{"formula": "tetragonal Y₃Ni₈Ge₈", "sg": "P4/mmm, no. 123", "xc": "r2SCAN", "average volume per atom [A^3/atom]": 15.2}
{"formula": "triclinic Sc₁₆Pt₇Ge₈", "sg": "P1, no. 1", "xc": "r2SCAN", "average volume per atom [A^3/atom]": 19.7}
{"formula": "monoclinic BaCa₁₁Si₄Se₁₀", "sg": "P2₁/m, no. 11", "xc": "r²SCANh", "average volume per atom [A^3/atom]": 26.4}
{"formula": "Th3Sc3Hf4Pt7Au3Pb7Sn3", "sg": "R3m", "xc": "r²SCAN+rVV10", "average volume per atom [A^3/atom]": 23.5}
{"formula": "Ag7Nb8O24", "sg": "R3", "xc": "r2SCAN", "average volume per atom [A^3/atom]": 12.4}
{"formula": "trigonal Bi₂Pt₃Te₄", "sg": "P3̄m1, no. 164", "xc": "r²SCAN+D4", "average volume per atom [A^3/atom]": 25.6}
{"formula": "monoclinic AgAl₂O₄", "sg": "P2₁/m, no. 11", "xc": "PBEsol", "average volume per atom [A^3/atom]": 10.8}
{"formula": "cubic Pd₂TiIn", "sg": "Fm3̄m, no. 225", "xc": "r2SCAN", "average volume per atom [A^3/atom]": 16.4}